Formula & Symmetry & Functional & Result \\
\hline
Li3 Np2 Rh1 Se6 & No. 12 & r²SCAN & electron effective mass 0.77 electron masses \\
Co2 Ga1 Ge1 Mn2 & No. 26 & r²SCAN & magnetic moment 1.5 μB per atom \\
Mn2 Ni1 Rh5 & No. 55 & r²SCAN & nearest neighbours (Mn–Rh) 2.61 Å; nearest neighbours (Ni–Rh) 2.62 Å \\
Au1 Sn1 V6 & No. 38 & r²SCAN & formation energy -0.1 eV per atom \\